Simulation summary

When Hf₄ZrTiN₄ [Pm, no. 6] is calculated with DFT (PBEsol), the volume is 13.3 Å³/atom.

We ran DFT (PBE) on the L11 NiCu(10-10) surface (4.4 Å thin film) and found that its WF is 4.74 eV.

When AlIn₂GaTe₃Se [Immm, no. 71] is calculated with SevenNet-l3i5 (machine-learned potential), the bulk modulus K is 38 GPa.

When LiCuS [P6₃/mmc, no. 194] is calculated with r²SCAN+D3(BJ), the calculated min. direct gap is 1.376 eV.